First-principles data

The reaction H(g) + Cl* → HCl(g) (abstraction by a radical) at a surface Si atom on otherwise H-covered 4H-SiC(0001) (a neighbouring Si bears H, 0.98 nm² cell) was studied in transition-state theory on r²SCAN+rVV10 (remark: this method missed its lab check on barriers), where its log10(rate/s⁻¹) per free site from the gas at 1 Torr, 1100 °C equals 3.9, its log10(rate/s⁻¹) per free site from the gas at 1 Torr, 1350 °C equals 4.2 and its log10(rate/s⁻¹) per free site from the gas at 1 Torr, 1600 °C equals 4.4. Within r²SCAN+rVV10//rev-vdW-DF2, the dissociation of adsorbed HCHO into adsorbed HCO and H on C2H5-precovered Ru(0001) (5.9 C2H5 per nm²) (periodic surface cell of 1.02 square nanometres) (remark: the same calculation in rev-vdW-DF2 missed its lab check on clean surfaces' barriers) is found to have a forward barrier Ea,fwd, referenced to the adsorbed reactant of 0.15 eV and a ΔETS relative to the clean surface (gas-phase reference for both) of 0.73 eV. Pt migration by the vacancy mechanism in MoN [Pnma] (on Mo's site, paired with a vacancy of Mo, axes b < c < a) was studied in DFT-r2SCAN (remark: a structure wasn't relaxed in its final electronic state), where its platinum Bader net charge in the minimum-energy state equals 0.45 e, its magnetic moment of the platinum atom in the minimum-energy configuration equals 0 Bohr magnetons, its defect-induced volume change upon relaxation, lowest-energy state equals -0.9 Å^3 and its shortest Pt–N interatomic distance in the most stable configuration equals 1.97 Å. Within DFT-r2SCAN, an O atom (bonded to 3 In; 3.42 Å from the defect) at interstitial H (charge -1; as a hydroxyl; nearest metals In at 2.6 Å, In at 2.6 Å, In at 2.7 Å, Zn at 2.9 Å and In at 2.9 Å) in In-Zn-O in the amorphous phase (In:Zn at. ratio 5:1) (remark: such values missed their lab check; a learned potential made the glass; it may ionize in a larger cell; metals trap two of the electrons, and in HSE06 such forms are almost never as stable as charge +1; includes a lasting rearrangement of the glass) is found to have a ¹⁷O C_Q of 3.63 MHz and an electric-field-gradient (EFG) asymmetry η of 0.57. Within r²SCAN+rVV10, SiH2I2 adsorbed on hydroxylated β-Ga2O3(010) with 5.8 terminal OH and 5.8 bridging OH per nm² (0.73 intact molecules per nm²) (remark: at best metastable, as a reacted form is lower in r2SCAN+rVV10) is found to have an adsorption-induced deformation energy of the surface of 0.02 eV, an adsorbate preparation energy of 0.01 eV, an adsorbate-surface interaction energy relative to the deformed fragments of -0.72 eV, an E_ads,nl (nonlocal dispersion part of the adsorption energy) of -0.39 eV, a change in zero-point vibrational energy on adsorption of 0.02 eV and an ω_max of the adsorbate (harmonic) of 2292 cm⁻¹. the reaction Cu(P(CH3)3)(Cp)* → Cu(cyclo[CCHCHCHCH])(P(CH3)3)* + H* on Al-terminated θ-CuAl2(001) precovered with 6.6 CH3 per nm² (periodic surface cell of 1.83 square nanometres) was studied in RPBE//rev-vdW-DF2 (remark: the layer rearranges into a higher form than its reference, and a lower one may exist; it binds differently on the clean surface), where its ΔETS relative to the clean surface (gas-phase reference for both) equals 2.46 eV. Within r²SCAN-D4/SMD//B3LYP-D4, the aqueous cleavage of the Si-Cl bond of Si(SiH3)3-Cl (a cluster model of silicon after a halogen's etch) by acid hydrolysis with H3O⁺ (1 further explicit water, etchant at 1 mol/L, direct path with no adduct) (remark: this method missed its lab check; a structure keeps a stray imaginary mode; with so few waters the separated reactants lie too high, so the etchant seems too reactive) is found to have a free energy of the product complex with respect to the isolated reactants at 25 °C of 80.6 kJ/mol. An O atom (bonded to 3 Ga at 1.88 to 1.91 Å) in In-Ga-O in the amorphous phase (In:Ga at. ratio 1:5) (undefected host, quenched structure no. 3) was studied in DFT-r2SCAN (remark: such values missed their lab check; a learned potential made the glass), where its ¹⁷O C_Q equals 7.50 MHz and its electric-field-gradient (EFG) asymmetry η equals 0.17. The reaction Ge2H6(g) → GeH3* + GeH3* (dissociative adsorption; GeH3 goes to the Ge atom and GeH3 to the Ga atom) at the two atoms of one dimer (bare Ge and bare Ga) on otherwise H-saturated Ge(001)(2×1) (2.56 nm² simulation cell) was studied in HSE06-D3(BJ)//r²SCAN+rVV10 with a ωB97M-V cluster correction (remark: r2SCAN+rVV10 missed its lab check on barriers), where its activation energy with respect to the adsorbed reactant equals 1.00 eV, its transition-state energy relative to the separated reactants equals 0.34 eV and its Ea,overall (largest energy increase from any state to a later one) equals 1.00 eV. Within r²SCAN with half a core hole, an O atom (neighbours Ga at 1.88 Å (which has 3 O), Zn at 1.92 Å (4 O), In at 2.09 Å (5 O); 2.92 Å from the defect) at an O vacancy (charge 0; the missing O was bonded to 3 Ga and 1 Zn; nearest metals Ga at 1.4 Å, Ga at 1.8 Å, Ga at 2.4 Å, Zn at 2.5 Å and Ga at 3.7 Å) in In-Ga-Zn oxide (amorphous, 1:4:1 metal atomic ratio) (spectral broadening 1 eV, measured ZnO peak used as the energy calibration standard) (remark: such values missed their lab check; a learned potential made the glass) is found to have an O K-edge XANES onset energy at σ = 0.25 Mb of 531.50 eV, an O K-edge XAS centroid (528–548 eV) of 538.92 eV, an O K-edge XAS peak position (1st of 4 peaks) of 533.7 eV, a position of the 2nd of 4 oxygen K-edge absorption peaks of 537.0 eV, an energy of the 3rd of 4 absorption maxima at the oxygen K edge of 541.8 eV and a photon energy of the 4th of 4 absorption maxima at the oxygen K edge of 546.8 eV. Within DFT-r2SCAN, an isolated Ni atom dissolved in low-density a-SiO2 (charge state 0, averaged over the lowest-energy site in each cell) (remark: not checked against measurements; the glass is a bond-switching model) is found to have an insertion energy relative to bulk Ni of 3.13 eV and an E_sol vs. isolated Ni atom of -1.46 eV. The Be_C–S_C pair in cubic diamond (carbon) (charge -1, spin 1/2, about Cs symmetry, nucleus: Be with 3 C at 1.61 Å and 1 S at 1.76 Å, part of the defect, 1.76 Å from the atom with the most spin) was studied in r²SCAN on HSE06 geometries, where its isotropic hyperfine coupling constant for ⁹Be equals 1.88 MHz, its axial component b of the beryllium-9 hyperfine tensor (A∥ = A_iso + 2b) equals -0.29 MHz, its quadrupole interaction constant eQV_zz/h for ⁹Be equals 1.72 MHz and its local spin population from Voronoi analysis equals 0.002 electrons. A Zn atom (with a share of the trapped electrons; neighbours O at 1.94, 2.08 and 2.15 Å; nearest metal Zn at 2.46 Å; 4.96 Å from the defect) at interstitial H (charge -1; as a hydroxyl; nearest metals Zn at 2.4 Å, Zn at 2.4 Å, Zn at 2.7 Å, Zn at 2.9 Å and Ga at 3.3 Å) in amorphous Ga-Zn oxide (Ga:Zn = 1:2) was studied in LAK ΔSCF on r²SCAN geometries (remark: not checked against measurements; a learned potential made the glass; metals trap two of the electrons, and in HSE06 such forms are almost never as stable as charge +1; includes a lasting rearrangement of the glass; without the cell's charged background, about 0.2 eV higher per unit of positive charge), where its Zn 2p chemical shift in binding energy, referenced to the average of all Zn sites in the defect-free film equals 0.06 eV. The band of the C-H stretch of CH3 bonded to N (the highest in wavenumber of 3 such; 2 modes per cell) at the reacting site after the step N-H* + Hf(NMe2)4 → N-Hf(NMe2)3* + HNMe2 on amorphous Si3N4 surface terminated with 4.3 NH2 and 4.3 NH groups per nm² (slab model with a cell area of 1.2 nm²) was studied in DFT-PBEsol (remark: not checked against measurements; one small patch, and a learned potential made the glass; the product may have lower forms; rough, from few k-points), where its infrared intensity per cell, sum of the two in-plane polarizations equals 71 km/mol. Within DFT-HSE06, the N_O–N_O pair in theta-aluminum oxide (charge +1, spin 1/2, on the O site with 3 Al at a mean 1.79 Å and the O site with 3 Al at a mean 1.79 Å, about C2h symmetry, nucleus: N with 1 N at 1.39 Å and 3 Al at 1.99 to 2.04 Å, part of the defect and with the most spin, mean of 2 alike) (remark: this charge is never the stable one) is found to have a ¹⁴N isotropic hyperfine coupling constant of 10.5 MHz, a dipolar hyperfine coupling T of ¹⁴N (A∥ = A_iso + 2T) of 21.4 MHz, a ¹⁴N nuclear quadrupole coupling constant of -4.64 MHz, an EFG asymmetry (Vxx − Vyy)/Vzz of 0.52, a local spin population from Voronoi analysis of 0.396 electrons and a Ns↑ − Ns↓ in the atom's PAW sphere of 0.009 electrons. The mean spectrum of 8 random O atoms in In-Ga-Zn oxide (amorphous, 3:2:1 metal atomic ratio) (quenched sample no. 2, free of defects, convolved with a 1 eV broadening function, energies calibrated on the observed peak of ZnO) was studied in LAK with a full core hole on r²SCAN geometries (remark: such values missed their lab check; a learned potential made the glass), where its O K-edge XANES onset energy at σ = 0.25 Mb equals 531.64 eV, its O K-edge XAS centroid (528–548 eV) equals 538.36 eV, its O K-edge XAS peak position (1st of 2 peaks) equals 534.1 eV and its position of the 2nd of 2 oxygen K-edge absorption peaks equals 538.1 eV. Within DFT-HSE06, S_i in monoclinic zirconium dioxide [P2_1/c] (most stable configuration on the diffusion path) (remark: a rival form or path lies close; not checked against measurements) is found to have a relaxation volume in charge state +2 with the Fermi level at the valence band maximum of 10.1 Å^3 and a relaxation volume in charge state +2 with the Fermi level at the conduction band minimum of 9.0 Å^3. Within r²SCAN+rVV10, the band of the wag of PH2 bonded to Si (one mode per cell) at the reacting site after the step PH3(g) → PH2* + H* (at the two atoms of one dimer (bare Si and bare Si)) on clean Si0.75Ge0.25(001)-2×1 (2.4 nm² cell) (remark: the product may have lower forms) is found to have a harm. freq. of 636 cm⁻¹. the gas-phase protolysis Ti(CH3)Cl3 + CH3OH → Ti(CH3O)Cl3 + CH4 was studied in PW6B95-D3(BJ)//ωB97X-D3(BJ) (remark: the same calculation in ωB97M-V missed its lab check on activation energies), where its activation enthalpy ΔH‡ at 298 K for the singlet pathway from isolated reactants equals 33.8 kJ/mol. ZrB2 (zirconium diboride) [P6/mmm] (AlB2 structure, under uniaxial tensile stress along [0001]) was studied in DFT-PBEsol, where its true tensile stress σ at ε = 30% equals 57.8 GPa, its true tensile stress σ at ε = 32.5% equals 58.0 GPa, its true tensile stress σ at ε = 35% equals 57.7 GPa, its true tensile stress σ at ε = 37.5% equals 56.9 GPa and its true tensile stress σ at ε = 40% equals 56.0 GPa. Within harmonic transition-state theory on r²SCAN+rVV10//rev-vdW-DF2, the reaction MoO2(acac)2* → MoO2(acac)* + acac* on Mo(110) precovered with 4.6 O per nm² (1.75 nm² cell, acac: acetylacetonate) (remark: the same calculation in rev-vdW-DF2 missed its lab check on clean surfaces' barriers; DFT didn't follow the whole path; may be too fast, as any rise to the separated fragments isn't counted; further bonds break past the saddle) is found to have a log10(k1/s⁻¹), forward step, T = 200 °C of 3.1, a log10(k1/s⁻¹), forward step, T = 300 °C of 4.8, a log10(k1/s⁻¹), forward step, T = 400 °C of 6.1 and a log10 of the reactive sticking probability at 300 °C, assuming no blocking by the layer of 0.0. A freestanding 0.57-nm-thick (001)-oriented thin film of TaP (tantalum phosphide) [I4_1md] (non-symmetric slab, 4 layers of atoms, tantalum-terminated upper face decorated with ordered chlorine adatoms at an areal density of 9 nm⁻²) was studied in DFT-r2SCAN, where its separation of atomic planes 1 and 2 from the top after relaxation equals 0.970 Å, its separation of atomic planes 2 and 3 from the top after relaxation equals 1.890 Å and its separation of atomic planes 3 and 4 from the top after relaxation equals 0.984 Å. MoF6* + SiCl3* → MoF5* + SiCl3F* on Mo5Si3(110) (Si termination) was studied in RPBE//rev-vdW-DF2 (remark: this method puts whole depositions too far uphill), where its surface reaction energy ΔE, each adsorbate in its own cell equals -0.67 eV. The reaction Al(tfac)* + F* + Htfac(g) → Al(tfac)2* + HF(g) (tfac = trifluoroacetylacetonate) at a top Al atom (originally bonded to 6 F) on sixfold-coordinated site on the α-AlF3 (01-12) surface (in-plane supercell area: 1.92 nm2) was studied in r²SCAN+rVV10 (remark: not checked against measurements; a state may be metastable), where its ligand-uptake reaction energy equals 0.01 eV.